interstitial H in amorphous InGaZnO4 by DFT-HSE06 (remark: a learned potential made the glass; not checked against measurements) => standard deviation over sites of the lowest single-hop barrier (charge +1, the proton moves to another O) 0.25 eV